clean tungsten (110) versus OH-terminated amorphous SiO2 (4.1 OH/nm²), initial uptake of tricarbonyl(trimethylenemethane)ruthenium after the inhibitor acetylacetone (enol) (100 Pa; a full layer wherever it stays), precursor at 10 Pa by transition-state theory on rev-vdW-DF2//r2SCAN+rVV10 (no better than guessing on published processes) (remark: this method missed its lab check on sticking probabilities; first steps on ideal surfaces, not a film's selectivity; one patch of a glass that a learned potential made; the reference surface relaxed to a lower form; the slab has a lower form; this approach missed its lab check on selectivity; uptake on W(110) is rough) => log10 of the W(110)/SiO2 uptake rate ratio at 150 °C -26.0